* Pt$_5$Al$_3$ in Pbam, orthorhombic: PBE DOS near E$_F$ (about ±0.4 eV) 0.274 states/eV per atom
* FeCoNi$_2$ in P-3m1, trigonal: PET-OMat-S (machine-learned potential) G$_{VRH}$ 83.24 GPa, Young's modulus (Voigt–Reuss–Hill average) 215.4 GPa, elastic constant C$_{11}$ 290.7 GPa, elastic constant C$_{12}$ 141.4 GPa, elastic constant C$_{13}$ 86.50 GPa, elastic constant C$_{33}$ 356.3 GPa
* CsNiCl$_3$ (cesium nickel trichloride) in P6$_3$/mmc, hexagonal, +2.4% uniaxial strain along [0001]: PBEsol+U net magnetization 0.40 μ_B/atom
* Pb$_2$YNbO$_6$ in Fm-3m, cubic: PBE+rVV10L electron effective mass 0.28 m_e
* CoCu2Al2 in R3m: PBEsol average volume per atom 12.5 Å3/atom
* FeCo$_2$Te$_4$ in C2/m, monoclinic, at 5 GPa: PBE lattice parameter along the a axis 12.19 Å, b 3.817 Å, length of lattice vector c 6.541 Å, volumetric mass density 8.662 g/cm^3, mean nearest-neighbour (NN) spacing 2.521 Å, distance from tellurium to the closest atom in its first coordination shell 2.502 Å
* LiBaBi in P-62m, hexagonal: PBE (remark: without LO-TO splitting) ω$_{max}$(Γ) 234 cm-1
* ordered Cd$_{0.5}$Hg$_{0.5}$Te in P3m1, trigonal: r²SCAN+D3(BJ) calculated E$_g$ 0.26 eV
* YAlO3 in R-3c, +2% biaxial strain in the (0001) plane: PBEsol E$_{strain}$ 11.81 meV/atom, half-trace of the in-plane stress tensor (compression negative) 9.367 GPa
* Ni$_2$GeO$_4$ (nickel germanate) in Fd-3m, cubic: PBEsol0 net magnetization 0.57 μ_B/atom
* Au$_4$AgIn$_2$Sn in Pmm2, orthorhombic, -2.25% uniaxial strain along [100], other dimensions held: r2SCAN DOS near E$_F$ (about ±0.2 eV) 0.313 states/eV per atom, E$_{strain}$ 3.016 meV/atom, applied uniaxial stress (σ > 0 for tension) -1.990 GPa
* ScCo$_3$B$_2$ in P6/mmm, hexagonal, +1.5% biaxial strain in the (11-20) plane: PBE ε$_⊥$ (normal to the (11-20) plane) -0.984 %
* bcc tungsten: PBEsol elastic constant C$_{44}$ 146.5 GPa, ν$_H$ 0.297, longitudinal sound speed in the polycrystalline material 5.266 km s⁻¹, polycrystalline transverse sound velocity 2.828 km s⁻¹, elastic Debye temperature θ$_D$ 376.7 K [measured: C44 160.83 GPa (cubic, single crystal, 297 K), Poisson's ratio 0.284 (bcc), longitudinal speed of sound 5.41 km/s (bulk (plate) velocity, drawn), transverse speed of sound 2870 m/s, or 2.87 km/s (bcc), Debye temperature 400 K (bcc)]
* DyFe₃B in Imma: PBE lattice parameter along the a axis 4.799 Å, b 7.457 Å, length of lattice vector c 7.957 Å
* ordered W$_{0.5}$Mo$_{0.5}$STe, two-dimensional structure, +2.4% biaxial strain in its plane: Stillinger-Weber (force field) E$_{strain}$ 12.37 meV/atom, mean in-plane 2D stress (positive = tensile) 2.399 N/m
* ordered PtS$_{0.5}$Se$_{1.5}$ in P3m1, trigonal: LDA DOS near E$_F$ (about ±0.2 eV) 0.217 states/eV per atom